Calculated properties

formula, symmetry, method, mass density [g/cm3], formation energy with respect to competing phases [meV atom⁻¹], cohesion energy [eV/atom], DOS at EF [per eV per atom]
Pa2Ru5B4, Fmmm, r2SCAN, 11.27, 85, 6.82, 0.51